First-principles data

compound  system  method  remark  result
(101) face of low cristobalite (SiO2) bearing 4.9 F atoms per nm²  etch step (*O)3SiF + HCl(g) → (*O)2SiClF + *OH (HCl breaking the Si-O back bond), simulation cell of 1.63 nm²  transition-state theory on HSE06-D3(BJ)//r2SCAN+rVV10 with a CCSD(T) cluster correction  r2SCAN+rVV10 missed its lab check on barriers  log base 10 of the number of barrier crossings per second per open site from the gas at 25 °C and 1 Torr -24.1; log base 10 of the number of barrier crossings per second per open site from the gas at 250 °C and 1 Torr -12.8; log base 10 of the number of barrier crossings per second per open site from the gas at 600 °C and 1 Torr -6.7; base-10 logarithm of the first-order rate constant in s⁻¹ for reaction of the adsorbed reactant at 25 °C -18.6; base-10 logarithm of the first-order rate constant in s⁻¹ for reaction of the adsorbed reactant at 250 °C -6.2
H-passivated Si(001)-(2×1) with nonrebonded SB step edges  reaction SiHCl3(g) + H* → SiHCl2* + HCl(g) (exchange with a surface group; the two bonds swap partners) at a surface Si atom at a step's edge, A = 4.73 nm² per surface cell  transition-state theory on HSE06-D3(BJ)//r2SCAN+rVV10  not checked against measurements  decadic logarithm of the rate per available site in 1/s, from the gas phase over the barrier, at 1 Torr and 400 °C -12.5; decadic logarithm of the rate per available site in 1/s, from the gas phase over the barrier, at 1 Torr and 600 °C -9.1; decadic logarithm of the rate per available site in 1/s, from the gas phase over the barrier, at 1 Torr and 800 °C -7.0; decadic logarithm of the rate per available site in 1/s, from the gas phase over the barrier, at 1 Torr and 1000 °C -5.4; log₁₀ of the first-order rate constant for reaction from the adsorbed state, in s⁻¹, at 400 °C -4.4; log₁₀ of the first-order rate constant for reaction from the adsorbed state, in s⁻¹, at 600 °C -0.5